formula  symmetry  theory  result
Fe2SnCl8  C2/m  r2SCAN+U+rVV10  electron effective mass mn* (density of states) 11 mₑ; effective conduction band density of states (300 K) 9e+20 cm⁻³; energy distance to the next-lowest conduction band with the same spin orientation 0.13 eV; effective hole mass 3.3 mₑ; DOS effective mass m*_DOS (holes) 4.3 mₑ; valence band effective density of states Nv at room temperature 2.2e+20 cm⁻³
Fr3KCl4  Cmmm  r2SCAN+rVV10  electron effective mass mn* (density of states) 0.39 mₑ; effective conduction band density of states (300 K) 6.1e+18 cm⁻³; splitting between the lowest and second-lowest conduction bands 0.84 eV; effective hole mass 1.6 mₑ; DOS effective mass m*_DOS (holes) 7.1 mₑ; valence band effective density of states Nv at room temperature 4.8e+20 cm⁻³
C8H4F4N2O  P-1  r2SCAN+rVV10  electron effective mass mn* (density of states) 0.92 mₑ; effective conduction band density of states (300 K) 2.2e+19 cm⁻³; splitting between the lowest and second-lowest conduction bands 0.38 eV; effective hole mass 6.5 mₑ; DOS effective mass m*_DOS (holes) 7.6 mₑ; valence band effective density of states Nv at room temperature 5.3e+20 cm⁻³
YCrWO6  P-31c  r2SCAN+U  electron effective mass mn* (density of states) 2.8 mₑ; effective conduction band density of states (300 K) 1.2e+20 cm⁻³; energy distance to the next-lowest conduction band with the same spin orientation 0.12 eV; opposite-spin CB edge relative to the overall CB minimum 0.08 eV; effective hole mass 6.2 mₑ; DOS effective mass m*_DOS (holes) 10 mₑ
Rb4Ba2SnP4  Cc  r2SCAN+rVV10  electron effective mass mn* (density of states) 0.29 mₑ; effective conduction band density of states (300 K) 4e+18 cm⁻³; splitting between the lowest and second-lowest conduction bands 0.88 eV; effective hole mass 2.0 mₑ; DOS effective mass m*_DOS (holes) 2.0 mₑ; valence band effective density of states Nv at room temperature 7e+19 cm⁻³
C8H18Cl6N10P6  P-1  r2SCAN+rVV10  electron effective mass mn* (density of states) 4.5 mₑ; effective conduction band density of states (300 K) 2.4e+20 cm⁻³; splitting between the lowest and second-lowest conduction bands 0.04 eV; effective hole mass 14 mₑ; DOS effective mass m*_DOS (holes) 10 mₑ; valence band effective density of states Nv at room temperature 8.4e+20 cm⁻³
CaSc2MoO6  P1  r2SCAN+U  electron effective mass mn* (density of states) 6.4 mₑ; effective conduction band density of states (300 K) 4.1e+20 cm⁻³; energy distance to the next-lowest conduction band with the same spin orientation 0.90 eV; effective hole mass 17 mₑ; DOS effective mass m*_DOS (holes) 20 mₑ; valence band effective density of states Nv at room temperature 2.3e+21 cm⁻³
BaZnIrO5  C2/c  r²SCAN  electron effective mass mn* (density of states) 3.0 mₑ; effective conduction band density of states (300 K) 1.3e+20 cm⁻³; energy distance to the next-lowest conduction band with the same spin orientation 0.00 eV; effective hole mass 5.0 mₑ; DOS effective mass m*_DOS (holes) 11 mₑ; valence band effective density of states Nv at room temperature 9e+20 cm⁻³